Calculated properties

r²SCAN predicts that Ti6C5N (P-3m1) has a cell volume per atom of 10 Å³ per atom. MACE-MPA-0 (machine-learned potential) predicts that Ag2CuSn (I-4m2) has a formation energy from the elements of 0.1 eV per atom. GGA-PBE predicts that CoNi3Si8 (Pm-3m) (+6.75% shear strain between [001] and [110]) (remark: doubtful) has a DOS near E_F (about ±0.4 eV) of 0.214 states/eV per atom. rVV10 gives ordered In0.25Ga0.75Te (P3m1) (-1.5% uniaxial strain along [1-100]) a lattice parameter a of 4.195 angstrom, a unit cell dimension c of 16.98 angstrom, a D_calc of 5.305 g/cc, an average nearest-neighbor distance ⟨d_NN⟩ of 2.665 angstrom, a distance from indium to the closest atom in its first coordination shell of 2.657 angstrom and a distance from indium to the furthest atom in its first coordination sphere of 2.860 angstrom. LAK gives Pb2Ge3C5 (C2) a CBM effective mass of 0.13 m_0. GGA-PBEsol gives SnSi2O6 (C2) (-1.6% biaxial strain in the (001) plane) a distance from silicon to the furthest atom in its first coordination sphere of 1.639 angstrom and a strain perpendicular to the (001) plane of 0.669 %. optB88-vdW gives Mg14CdSb (P-6m2) a cell volume per atom of 23 Å³ per atom. GGA-PBE predicts that KAgBrI (R3m) (at 1.5 GPa) has a CBM effective mass of 0.28 m_0. PBE+D3(BJ) predicts that Ba2LaNbO6 (C2/m) has a Hill shear modulus of 42.77 GPa, a Young's modulus (Voigt–Reuss–Hill average) of 115.1 GPa, a Poisson's ratio (Hill) of 0.345, an isotropic aggregate V_P of 5.397 km s⁻¹ and a polycrystalline shear wave velocity of 2.624 km s⁻¹. r²SCAN gives SrCd2Sb2 (P-3m1) (on the lattice of SrZn2Sb2) an average nearest-neighbor distance ⟨d_NN⟩ of 2.879 angstrom and a mean bond length between the Cd site and its 4 nearest neighbours of 2.826 angstrom. SevenNet-l3i5 (machine-learned potential) predicts that NbOsCo3Cu3 (P-4m2) has a Hill shear modulus of 42.64 GPa, a Young's modulus (Voigt–Reuss–Hill average) of 119.0 GPa, a c11 of 232.1 GPa, a c12 of 182.1 GPa, a c13 of 167.0 GPa and a c33 of 214.8 GPa. GGA-PBEsol gives CoPtPdMn (Pmmm) (remark: not the ground state; doubtful: it includes the strain energy of another functional's geometry) a formation energy from the elements of -0.1 eV per atom. DFT-LDA gives ordered Sn0.5Ge0.5Se (Pmc21) (+2% uniaxial strain along [100], other dimensions held) a m_h* (harmonic average over directions) of 0.361 m_0. GGA-PBEsol gives Hf3Zr2C5 (R-3m) (+2% uniaxial strain along [0001]) a cell volume per atom of 13 Å³ per atom. GGA-PBEsol predicts that BaSr2Hf3O9 (P-3m1) has a formation energy from the elements of -3.5 eV per atom. GGA-PBE predicts that MgNa2SnSe4 (C2/m) has a mean bond length between the Na site and its 6 nearest neighbours of 3.042 angstrom.